Relaxed structures from a DFT study of Nb on Al's site in Ga3AlP4 (P-43m)

They can include metastable forms and reference structures, such as a clean host or a free molecule. Learned potentials proposed many of the starting structures, and made any amorphous part.

A periodic cell (Al5Ga18NbP24, net moment 2 μB), relaxed in HSE06:
48
Lattice="-5.4595 -5.4595 5.4595 -5.4595 5.4595 5.4595 -5.4595 0 -10.9189" pbc="T T T"
P -6.809 1.35 -6.835
Ga -8.169 -2.705 -5.46
Al -5.447 0.002 -5.47
Ga -8.171 2.708 -5.467
P -6.808 -1.345 -4.097
P -9.555 1.367 -4.098
P -9.51 -4.043 -4.048
Ga -2.75 0.004 -2.752
Ga -10.919 -2.702 -2.712
Ga -5.457 -2.725 -2.731
Ga -13.633 -0.001 -2.743
Ga -8.192 0.003 -2.734
Ga -10.919 2.706 -2.709
P -6.817 -4.082 -1.352
P -4.09 -1.367 -1.368
P -6.826 1.37 -1.374
P -9.55 4.093 -1.37
P -9.557 -1.341 -1.35
P -12.287 1.35 -1.345
Ga -8.19 -2.719 -0.002
Al -10.921 0.004 0.022
Al -5.459 0.004 -0.024
Ga -8.19 2.731 -0.002
P -9.563 -4.082 1.349
P -6.823 -1.341 1.347
P -4.094 1.351 1.343
P -12.29 -1.367 1.366
P -9.553 1.37 1.37
P -6.831 4.093 1.367
Ga -10.922 -2.724 2.727
Ga -5.461 -2.702 2.709
Ga -13.629 0.004 2.748
Ga -8.188 0.003 2.732
Ga -2.748 -0.002 2.741
Ga -5.46 2.709 2.707
P -6.869 -4.044 4.045
P -4.104 -1.36 4.105
P -9.571 -1.345 4.095
P -6.824 1.367 4.095
P -4.061 4.051 4.056
Nb -5.464 -5.447 5.463
Ga -8.211 -2.705 5.456
Al -10.933 0.002 5.468
Al -5.461 0.006 5.459
Ga -8.21 2.705 5.463
P -6.817 -1.36 6.813
P -9.572 1.35 6.834
P -6.866 4.044 6.866

A periodic cell (Al5Ga18NbP24, charge -1, net moment 1 μB), relaxed in HSE06:
48
Lattice="-5.4595 -5.4595 5.4595 -5.4595 5.4595 5.4595 -5.4595 0 -10.9189" pbc="T T T"
P -6.789 1.347 -6.851
Ga -8.175 -2.7 -5.451
Al -5.437 0.003 -5.483
Ga -8.175 2.696 -5.497
P -9.52 -4.059 -4.075
P -6.795 -1.336 -4.102
P -9.554 1.361 -4.101
Ga -10.897 -2.702 -2.732
Ga -5.453 -2.721 -2.732
Ga -8.189 0.005 -2.74
Ga -2.732 0.008 -2.742
Ga -10.941 2.7 -2.72
P -6.819 -4.084 -1.36
P -4.077 -1.377 -1.369
P -6.822 1.373 -1.376
P -9.549 4.085 -1.383
P -9.557 -1.332 -1.346
P -12.293 1.345 -1.338
Ga -8.189 -2.717 -0.008
Al -10.929 0.003 0.023
Al -5.447 0.002 -0.034
Ga -8.186 2.737 -0.006
P -9.557 -4.084 1.347
P -6.82 -1.334 1.332
P -4.082 1.346 1.324
P -12.296 -1.379 1.357
P -9.552 1.374 1.364
P -6.823 4.085 1.371
Ga -10.921 -2.721 2.72
Ga -5.474 -2.7 2.716
Ga -13.642 0.007 2.727
Ga -8.186 0.005 2.728
Ga -2.73 -0.006 2.721
Ga -5.433 2.7 2.709
P -6.851 -4.058 4.057
P -9.579 -1.335 4.091
P -4.094 -1.349 4.093
P -6.821 1.361 4.09
P -4.068 4.058 4.063
Ga -8.196 -2.702 5.434
Nb -5.46 -5.456 5.456
Al -10.937 0.005 5.472
Al -5.456 0.002 5.452
Ga -8.202 2.696 5.484
P -6.817 -1.35 6.81
P -9.583 1.345 6.841
P -6.85 4.054 6.847
Ga -8.182 -0.009 8.183

A periodic cell (Al5Ga18NbP24, charge -2), relaxed in HSE06 with forces of up to 0.10 eV/Å left:
48
Lattice="-5.4595 -5.4595 5.4595 -5.4595 5.4595 5.4595 -5.4595 0 -10.9189" pbc="T T T"
P -6.815 1.338 -6.853
Al -5.459 -0.013 -5.496
Ga -8.198 2.705 -5.515
Ga -8.198 -2.736 -5.449
P -9.537 -4.1 -4.083
P -6.812 -1.35 -4.107
P -9.571 1.366 -4.108
P -4.123 1.359 -4.131
Ga -8.21 -0.002 -2.752
Ga -2.752 0.007 -2.757
Ga -10.9 -2.734 -2.746
Ga -5.467 -2.729 -2.729
Ga -10.97 2.703 -2.73
Ga -5.472 2.729 -2.746
P -4.092 -1.384 -1.376
P -6.835 1.356 -1.382
P -9.555 4.073 -1.384
P -6.82 -4.098 -1.345
P -9.572 -1.343 -1.35
P -12.301 1.326 -1.347
Ga -8.202 -2.725 -0.009
Al -10.941 -0.01 0.023
Al -5.458 -0.01 -0.035
Nb -0.017 -0.004 -0.002
Ga -8.199 2.726 -0.007
P -6.829 -1.347 1.335
P -4.098 1.33 1.329
P -12.305 -1.387 1.362
P -1.4 -1.382 1.381
P -9.565 1.358 1.368
P -6.841 4.074 1.365
Ga -5.49 -2.734 2.727
Ga -13.644 0.006 2.735
Ga -8.188 -0.001 2.735
Ga -2.758 -0.032 2.733
Ga -5.426 2.708 2.716
P -6.858 -4.099 4.06
P -4.121 -1.377 4.107
P -9.586 -1.349 4.088
P -6.825 1.365 4.093
Ga -8.197 -2.736 5.424
Al -10.942 -0.012 5.476
Al -5.468 -0.01 5.452
Ga -8.205 2.7 5.495
P -6.813 -1.38 6.793
P -9.584 1.334 6.836
Ga -8.179 -0.037 8.165
P -9.545 -1.368 9.526

A periodic cell (Al5Ga18NbP24, charge -2, net moment 2 μB), relaxed in HSE06:
48
Lattice="-5.4595 -5.4595 5.4595 -5.4595 5.4595 5.4595 -5.4595 0 -10.9189" pbc="T T T"
P -6.791 1.349 -6.851
Al -5.439 0.011 -5.477
Ga -8.173 2.707 -5.499
Ga -8.192 -2.711 -5.445
P -9.533 -4.078 -4.096
P -6.801 -1.326 -4.103
P -9.555 1.371 -4.1
Ga -10.89 -2.717 -2.748
Ga -5.461 -2.708 -2.73
Ga -13.631 -0.003 -2.742
Ga -8.191 0.016 -2.738
Ga -2.727 0.022 -2.728
Ga -10.943 2.7 -2.707
P -6.821 -4.075 -1.354
P -14.957 -1.377 -1.416
P -4.084 -1.372 -1.364
P -6.821 1.38 -1.372
P -9.552 4.091 -1.379
P -9.558 -1.331 -1.349
P -12.296 1.341 -1.329
Ga -8.187 -2.699 -0.003
Al -10.928 0 0.025
Al -5.453 0.006 -0.025
Ga -8.191 2.739 -0.002
P -9.555 -4.074 1.35
P -6.817 -1.331 1.343
P -4.086 1.352 1.329
P -12.296 -1.375 1.363
P -1.456 -1.426 1.447
P -9.56 1.379 1.369
P -6.83 4.089 1.375
Ga -10.919 -2.712 2.724
Ga -5.476 -2.716 2.74
Ga -13.649 0.021 2.723
Ga -8.185 0.015 2.729
Ga -2.751 0.008 2.74
Ga -5.428 2.717 2.716
P -6.83 -4.079 4.08
P -9.575 -1.33 4.095
P -4.111 -1.349 4.113
P -6.822 1.37 4.094
Ga -8.182 -2.713 5.43
Al -10.941 0.004 5.473
Al -5.463 -0.001 5.46
Ga -8.219 2.691 5.485
Nb -5.488 5.38 5.489
P -6.809 -1.356 6.804
P -9.589 1.337 6.847

A periodic cell (Al5Ga18NbP24, charge -1, net moment 3 μB), relaxed in HSE06:
48
Lattice="-5.4595 -5.4595 5.4595 -5.4595 5.4595 5.4595 -5.4595 0 -10.9189" pbc="T T T"
P -6.802 1.355 -6.844
Al -5.442 0.012 -5.472
Ga -8.168 2.721 -5.488
Ga -8.186 -2.717 -5.449
Nb -10.958 5.345 -5.417
P -9.531 -4.073 -4.098
P -6.806 -1.331 -4.105
P -9.558 1.385 -4.104
Ga -13.617 -0.003 -2.757
Ga -10.894 -2.727 -2.747
Ga -5.462 -2.709 -2.733
Ga -8.192 0.017 -2.743
Ga -2.729 0.029 -2.733
Ga -10.933 2.706 -2.697
P -6.82 -4.078 -1.357
P -14.939 -1.384 -1.435
P -4.089 -1.36 -1.371
P -9.557 -1.335 -1.36
P -6.821 1.377 -1.377
P -9.548 4.099 -1.373
P -12.291 1.343 -1.335
Ga -8.185 -2.698 -0.005
Al -10.921 0 0.021
Al -5.457 0.009 -0.022
Ga -8.191 2.737 -0.004
P -9.551 -4.075 1.348
P -6.816 -1.333 1.349
P -4.091 1.358 1.339
P -12.289 -1.364 1.369
P -9.556 1.375 1.37
P -6.835 4.096 1.368
P -1.489 -1.449 1.478
Ga -10.914 -2.712 2.724
Ga -5.473 -2.722 2.734
Ga -13.646 0.028 2.726
Ga -8.181 0.016 2.733
Ga -5.438 2.728 2.71
Ga -2.769 0.009 2.758
P -6.825 -4.075 4.079
P -4.119 -1.362 4.119
P -9.565 -1.337 4.095
P -6.819 1.385 4.098
Ga -8.182 -2.724 5.434
Al -10.938 0.002 5.466
Al -5.463 0.002 5.46
Ga -8.23 2.7 5.473
P -6.801 -1.369 6.798
P -9.583 1.339 6.841

A periodic cell (Al5Ga18NbP24, charge +2), relaxed in DD-RSH-CAM:
48
Lattice="-5.4595 -5.4595 5.4595 -5.4595 5.4595 5.4595 -5.4595 0 -10.9189" pbc="T T T"
P -6.817 1.368 -6.812
Ga -8.142 -2.687 -5.5
Al -5.458 0.003 -5.446
Ga -8.159 2.704 -5.401
P -9.533 -4.065 -4.07
P -6.813 -1.361 -4.091
P -9.553 1.344 -4.096
P -12.292 4.077 -4.082
Ga -2.776 -0.044 -2.771
Ga -10.956 -2.683 -2.688
Ga -8.178 -0.009 -2.723
Ga -10.852 2.703 -2.696
Ga -5.465 2.72 -2.724
P -6.818 -4.087 -1.365
P -9.544 -1.36 -1.356
P -4.118 -1.356 -1.361
P -12.27 1.365 -1.362
P -6.826 1.362 -1.365
P -9.555 4.108 -1.345
Ga -8.19 -2.742 -0.002
Al -10.9 0.003 0.002
Al -5.48 0.002 -0.004
Ga -8.19 2.716 -0.002
P -6.826 4.108 1.343
P -9.562 -4.087 1.361
P -12.263 -1.355 1.359
P -6.835 -1.362 1.354
P -9.553 1.361 1.362
P -4.113 1.366 1.359
Ga -5.422 -2.683 2.685
Ga -8.201 -0.009 2.72
Ga -10.916 2.719 2.719
Ga -5.527 2.704 2.692
Ga -13.605 -0.044 2.768
Ga -2.764 0.056 2.762
P -6.845 -4.068 4.069
P -9.567 -1.36 4.089
P -4.095 -1.355 4.096
P -6.825 1.344 4.092
P -4.096 4.086 4.087
Al -10.923 0.002 5.445
Ga -8.22 2.702 5.397
Nb -5.464 -5.439 5.465
Ga -8.237 -2.686 5.496
Al -5.46 0.008 5.458
P -6.826 -1.352 6.821
P -9.563 1.366 6.812
Ga -8.156 0.056 8.153

A periodic cell (Al5Ga18NbP24, charge +1, net moment 1 μB), relaxed in DD-RSH-CAM:
48
Lattice="-5.4595 -5.4595 5.4595 -5.4595 5.4595 5.4595 -5.4595 0 -10.9189" pbc="T T T"
P -6.8 1.351 -6.824
Ga -8.15 -2.687 -5.482
Al -5.442 0.005 -5.451
Ga -8.164 2.695 -5.439
P -9.531 -4.031 -4.076
P -6.806 -1.345 -4.095
P -9.553 1.348 -4.096
Ga -10.936 -2.687 -2.698
Ga -8.182 -0.001 -2.725
Ga -2.75 -0.024 -2.746
Ga -10.888 2.697 -2.702
Ga -5.465 2.732 -2.725
P -6.828 -4.084 -1.371
P -4.102 -1.365 -1.358
P -6.822 1.368 -1.364
P -9.557 4.101 -1.359
P -9.551 -1.346 -1.349
P -12.282 1.352 -1.349
Ga -8.19 -2.729 -0.002
Al -10.913 0.004 0.012
Al -5.468 0.003 -0.014
Ga -8.189 2.73 -0.002
P -6.828 -1.347 1.346
P -4.099 1.354 1.346
P -9.553 -4.084 1.367
P -12.278 -1.364 1.354
P -9.556 1.368 1.36
P -6.823 4.102 1.357
Ga -5.443 -2.688 2.694
Ga -13.63 -0.025 2.742
Ga -8.197 -0.001 2.721
Ga -2.738 0.026 2.737
Ga -10.915 2.731 2.721
Ga -5.491 2.7 2.7
P -6.847 -4.033 4.075
P -4.092 -1.351 4.091
P -9.573 -1.344 4.092
P -6.826 1.348 4.093
P -4.097 4.042 4.092
Al -10.939 0.005 5.449
Ga -8.218 2.692 5.435
Nb -5.466 -5.44 5.467
Ga -8.229 -2.687 5.476
Al -5.46 0.005 5.458
P -6.829 -1.348 6.825
P -9.581 1.348 6.824
P -6.834 4.034 6.833
Ga -8.183 0.025 8.179

A periodic cell (Al5Ga18NbP24, net moment 2 μB), relaxed in DD-RSH-CAM:
48
Lattice="-5.4595 -5.4595 5.4595 -5.4595 5.4595 5.4595 -5.4595 0 -10.9189" pbc="T T T"
P -6.806 1.347 -6.833
Ga -8.167 -2.703 -5.46
Al -5.447 0.002 -5.471
Ga -8.17 2.707 -5.467
P -6.804 -1.342 -4.099
P -9.558 1.365 -4.101
P -9.51 -4.044 -4.049
Ga -2.751 0.004 -2.753
Ga -10.919 -2.701 -2.712
Ga -5.457 -2.725 -2.731
Ga -13.632 -0.002 -2.744
Ga -8.192 0.003 -2.735
Ga -10.919 2.705 -2.708
P -4.092 -1.365 -1.366
P -6.824 1.367 -1.371
P -9.552 4.095 -1.367
P -6.814 -4.085 -1.348
P -9.56 -1.338 -1.346
P -12.285 1.347 -1.342
Ga -8.19 -2.719 -0.002
Al -10.921 0.004 0.023
Al -5.459 0.004 -0.025
Ga -8.19 2.73 -0.002
P -9.566 -4.085 1.345
P -6.82 -1.338 1.343
P -4.096 1.347 1.34
P -12.287 -1.365 1.363
P -9.555 1.367 1.368
P -6.828 4.096 1.364
Ga -10.922 -2.724 2.727
Ga -5.461 -2.7 2.708
Ga -13.629 0.003 2.749
Ga -8.188 0.003 2.732
Ga -2.75 -0.002 2.742
Ga -5.46 2.708 2.706
P -6.869 -4.044 4.046
P -4.107 -1.358 4.108
P -9.575 -1.342 4.097
P -6.821 1.365 4.098
P -4.062 4.051 4.057
Nb -5.465 -5.447 5.463
Ga -8.212 -2.704 5.455
Al -10.934 0.002 5.468
Al -5.461 0.007 5.459
Ga -8.211 2.704 5.463
P -6.814 -1.357 6.81
P -9.575 1.347 6.833
P -6.865 4.044 6.865

A periodic cell (Al5Ga18NbP24, charge -1, net moment 1 μB), relaxed in DD-RSH-CAM:
48
Lattice="-5.4595 -5.4595 5.4595 -5.4595 5.4595 5.4595 -5.4595 0 -10.9189" pbc="T T T"
P -6.785 1.344 -6.849
Ga -8.173 -2.698 -5.453
Al -5.437 0.003 -5.483
Ga -8.173 2.695 -5.496
P -9.519 -4.058 -4.075
P -6.792 -1.333 -4.104
P -9.556 1.358 -4.104
Ga -10.898 -2.699 -2.732
Ga -5.453 -2.722 -2.732
Ga -8.19 0.005 -2.74
Ga -2.733 0.007 -2.743
Ga -10.939 2.699 -2.718
P -6.816 -4.086 -1.357
P -4.08 -1.374 -1.367
P -6.82 1.37 -1.373
P -9.551 4.087 -1.38
P -9.559 -1.33 -1.343
P -12.29 1.342 -1.335
Ga -8.189 -2.718 -0.008
Al -10.929 0.003 0.023
Al -5.447 0.002 -0.034
Ga -8.186 2.736 -0.006
P -9.561 -4.087 1.345
P -6.818 -1.331 1.329
P -4.084 1.344 1.32
P -12.293 -1.377 1.354
P -9.555 1.371 1.361
P -6.821 4.088 1.368
Ga -10.921 -2.722 2.72
Ga -5.473 -2.698 2.715
Ga -13.64 0.006 2.728
Ga -8.185 0.005 2.728
Ga -2.731 -0.005 2.722
Ga -5.434 2.7 2.707
P -6.851 -4.058 4.057
P -9.582 -1.332 4.093
P -4.097 -1.346 4.095
P -6.818 1.358 4.093
P -4.069 4.058 4.064
Ga -8.198 -2.699 5.435
Nb -5.461 -5.456 5.457
Al -10.938 0.005 5.471
Al -5.457 0.003 5.452
Ga -8.203 2.694 5.482
P -6.815 -1.347 6.808
P -9.586 1.342 6.839
P -6.85 4.053 6.846
Ga -8.182 -0.009 8.182

A periodic cell (Al5Ga18NbP24, charge -2), relaxed in DD-RSH-CAM:
48
Lattice="-5.4595 -5.4595 5.4595 -5.4595 5.4595 5.4595 -5.4595 0 -10.9189" pbc="T T T"
P -6.812 1.336 -6.851
Al -5.458 -0.013 -5.496
Ga -8.197 2.706 -5.516
Ga -8.197 -2.736 -5.449
P -9.538 -4.102 -4.085
P -6.81 -1.347 -4.11
P -9.574 1.365 -4.112
P -4.125 1.356 -4.134
Ga -8.211 -0.002 -2.753
Ga -2.752 0.006 -2.757
Ga -10.899 -2.733 -2.746
Ga -5.468 -2.73 -2.729
Ga -10.97 2.703 -2.729
Ga -5.471 2.728 -2.745
P -4.094 -1.382 -1.374
P -6.833 1.353 -1.381
P -9.558 4.075 -1.381
P -9.575 -1.34 -1.347
P -12.297 1.323 -1.343
Ga -8.202 -2.725 -0.01
Al -10.941 -0.01 0.025
Al -5.459 -0.01 -0.037
Nb -0.018 -0.006 -0.001
Ga -8.199 2.725 -0.008
P -6.826 -1.345 1.332
P -4.101 1.327 1.326
P -12.302 -1.386 1.359
P -1.401 -1.38 1.382
P -9.566 1.355 1.367
P -6.838 4.076 1.363
Ga -5.491 -2.734 2.726
Ga -13.644 0.005 2.735
Ga -8.187 -0.001 2.736
Ga -2.76 -0.03 2.735
Ga -5.425 2.708 2.716
P -6.856 -4.102 4.062
P -4.125 -1.375 4.11
P -9.588 -1.346 4.091
P -12.278 1.358 4.117
P -6.822 1.364 4.096
Ga -8.197 -2.735 5.424
Al -10.943 -0.012 5.476
Al -5.468 -0.009 5.452
Ga -8.205 2.7 5.495
P -6.81 -1.378 6.79
P -9.587 1.331 6.833
Ga -8.176 -0.035 8.163
P -9.545 -1.364 9.527

A periodic cell (Al5Ga18NbP24, charge -2, net moment 2 μB), relaxed in DD-RSH-CAM:
48
Lattice="-5.4595 -5.4595 5.4595 -5.4595 5.4595 5.4595 -5.4595 0 -10.9189" pbc="T T T"
P -9.574 -1.348 -6.803
P -6.791 1.347 -6.847
Al -5.441 0.012 -5.476
Ga -8.17 2.708 -5.495
Ga -8.186 -2.709 -5.449
P -9.527 -4.074 -4.094
P -6.799 -1.325 -4.104
P -9.558 1.37 -4.104
Ga -10.893 -2.717 -2.746
Ga -5.461 -2.712 -2.731
Ga -13.627 -0.004 -2.745
Ga -8.192 0.017 -2.738
Ga -2.731 0.022 -2.732
Ga -10.937 2.702 -2.704
P -14.955 -1.378 -1.417
P -4.09 -1.367 -1.363
P -6.819 1.377 -1.368
P -9.552 4.096 -1.374
P -6.817 -4.077 -1.349
P -9.56 -1.332 -1.348
P -12.291 1.339 -1.329
Ga -8.187 -2.702 -0.003
Al -10.927 -0.001 0.023
Al -5.453 0.006 -0.023
Ga -8.191 2.735 -0.002
P -9.56 -4.075 1.346
P -6.815 -1.331 1.342
P -4.09 1.352 1.329
P -12.291 -1.371 1.362
P -9.563 1.375 1.366
P -6.83 4.093 1.369
P -1.462 -1.431 1.451
Ga -10.919 -2.715 2.725
Ga -5.472 -2.714 2.736
Ga -13.645 0.021 2.726
Ga -8.184 0.016 2.73
Ga -2.755 0.007 2.743
Ga -5.433 2.72 2.714
P -6.833 -4.074 4.075
P -9.576 -1.329 4.095
P -6.819 1.37 4.096
Ga -8.185 -2.712 5.433
Al -10.939 0.004 5.472
Al -5.463 -0.001 5.46
Ga -8.222 2.692 5.479
Nb -5.491 5.38 5.492
P -6.806 -1.356 6.801
P -9.589 1.335 6.843

A periodic cell (Al5Ga18NbP24, charge -1, net moment 3 μB), relaxed in DD-RSH-CAM:
48
Lattice="-5.4595 -5.4595 5.4595 -5.4595 5.4595 5.4595 -5.4595 0 -10.9189" pbc="T T T"
P -6.798 1.351 -6.841
Ga -8.185 -2.716 -5.45
Al -5.441 0.012 -5.472
Ga -8.167 2.72 -5.488
Nb -10.959 5.347 -5.416
P -9.531 -4.073 -4.098
P -6.803 -1.328 -4.108
P -9.561 1.383 -4.107
Ga -13.616 -0.002 -2.757
Ga -10.895 -2.726 -2.746
Ga -5.462 -2.708 -2.733
Ga -8.193 0.017 -2.744
Ga -2.731 0.029 -2.734
Ga -10.932 2.705 -2.696
P -6.817 -4.08 -1.354
P -14.941 -1.383 -1.432
P -4.092 -1.357 -1.368
P -9.561 -1.333 -1.358
P -6.819 1.375 -1.375
P -9.55 4.102 -1.371
P -12.288 1.339 -1.332
Ga -8.184 -2.696 -0.006
Al -10.92 -0.001 0.022
Al -5.458 0.009 -0.024
Ga -8.191 2.737 -0.004
P -9.553 -4.077 1.344
P -6.812 -1.33 1.346
P -4.095 1.355 1.335
P -12.287 -1.362 1.366
P -9.558 1.372 1.368
P -6.833 4.099 1.366
P -1.488 -1.449 1.477
Ga -10.913 -2.712 2.724
Ga -5.471 -2.721 2.734
Ga -13.644 0.027 2.727
Ga -8.18 0.015 2.733
Ga -5.438 2.728 2.71
Ga -2.769 0.011 2.757
P -6.825 -4.076 4.079
P -4.12 -1.358 4.121
P -9.567 -1.335 4.098
P -6.817 1.383 4.101
Ga -8.183 -2.724 5.435
Al -10.939 0 5.466
Al -5.463 0.003 5.46
Ga -8.231 2.698 5.472
P -6.799 -1.365 6.795
P -9.587 1.335 6.839
